| Crystal | Case | Method | Remark | Result |
|---|---|---|---|---|
| (CH3)2NNH2(a) → N(CH3)2(a) + NH2(a) on oxygen-precovered molybdenum (110) at 10.7 O nm⁻² | 1.12 nm² cell | optB88-vdW//rev-vdW-DF2 | the same calculation in rev-vdW-DF2 missed its lab check on clean surfaces' barriers; the layer rearranges into a higher form than its reference, and a lower one may exist; the layer has a lower arrangement that the search missed | E$_{TS}$ − E$_{IS}$, with the adsorbed reactant as initial state 0.70 eV |
| Al(CH$_{3}$)$_{3}$Cl* dissociation into Al(CH$_{3}$)$_{2}$Cl* and CH$_{3}$* on Ru(0001) | - | r2SCAN+rVV10//rev-vdW-DF2 | the same calculation in rev-vdW-DF2 missed its lab check; a bond is so stretched that an adsorbate may be little more than its pieces | E$_{TS}$ − E$_{IS}$, with the adsorbed reactant as initial state 0.09 eV |
| MoOI$_{4}$* → MoOI$_{3}$* + I* on the Si-terminated Mo$_{5}$Si$_{3}$(110) surface | - | rev-vdW-DF2 | this method missed its lab check | E$_{TS}$ − E$_{IS}$, with the adsorbed reactant as initial state 0.06 eV; transition-state level on the energy profile, with the gas-phase reactant as zero -4.52 eV |
| the reaction CH3OH* → CH2OH* + H* on Rh(100) | - | r2SCAN+rVV10//rev-vdW-DF2 | the same calculation in rev-vdW-DF2 missed its lab check | E$_{TS}$ − E$_{IS}$, with the adsorbed reactant as initial state 0.43 eV; transition-state level on the energy profile, with the gas-phase reactant as zero -0.39 eV |
| the reaction CH3OH* → CH2OH* + H* on Ir(211) precovered with 1.6 (Cp) per nm² | 1.82 nm² cell | r2SCAN+rVV10//rev-vdW-DF2 | the same calculation in rev-vdW-DF2 missed its lab check on clean surfaces' barriers | E$_{TS}$ − E$_{IS}$, with the adsorbed reactant as initial state 0.47 eV; E$_{a}$,rev (from separately adsorbed products) 1.34 eV; transition-state level on the energy profile, with the gas-phase reactant as zero -0.51 eV |
| the reaction Ni(dmap)2* → Ni(CH3N(CH3)CH2C(CH3)O)(dmap)* + H* on Al/Ni-terminated NiAl(110) precovered with 21.9 Ni per nm² | 1.64 nm² cell, dmap: 1-dimethylamino-2-propoxide | optB88-vdW//rev-vdW-DF2 | the same calculation in rev-vdW-DF2 missed its lab check on clean surfaces' barriers | E$_{TS}$ − E$_{IS}$, with the adsorbed reactant as initial state 0.92 eV; transition-state level on the energy profile, with the gas-phase reactant as zero -2.10 eV |
| reaction Cu(hfac)(vtms)* → Cu(vtms)* + hfac* on Al-terminated θ-CuAl2(001) precovered with 1.6 hfac per nm² | 1.83 nm² cell, hfac: hexafluoroacetylacetonate, vtms: vinyltrimethylsilane, SiC5H12 | RPBE//rev-vdW-DF2 | the surface itself rearranges; the layer rearranges into a higher form than its reference, and a lower one may exist; the reactant is unbound in this method, so this means little | E$_{TS}$ − E$_{IS}$, with the adsorbed reactant as initial state 0.93 eV |
| decomposition of chemisorbed or physisorbed AlCl3F to surface-bound AlCl2F and Cl on Al/Ru-terminated RuAl(110) | - | optB88-vdW//rev-vdW-DF2 | the same calculation in rev-vdW-DF2 missed its lab check | E$_{TS}$ − E$_{IS}$, with the adsorbed reactant as initial state 0.30 eV |